Task: estimate the HSE result for a (110)-oriented Ga₄SiO₈ surface (space group C2/m) (8.5 Å thick layer).
Answer: calculated lowest direct bandgap 3.962 eV